Simulation summary

Task: estimate the r2SCAN+rVV10 result for a free-standing 4-cation-layer film of hexagonal P-3m1 La2O3 with (0001) faces (indexed on a 3.9 × 3.9 × 6.1 Å cell, 2×2 cell, with 5 HF taken up on each face per 53 Å² cell) (remark: not checked against measurements; the film left that phase as it relaxed, and what it became depends on the search; the phase may yet survive in DFT).
Answer: mean bond length of surface fluorine with 3 cation neighbours 2.49 Å, mean Bader charge of 3-coordinate fluorine at the surface -0.81 e, mean bond length of surface oxygen with 4 cation neighbours 2.57 Å, mean Bader charge of 4-coordinate oxygen at the surface -1.38 e, avg. M–OH bond length (surface OH, bound to 2 cations) 2.47 Å and mean Bader charge of surface μ_2-OH -0.75 e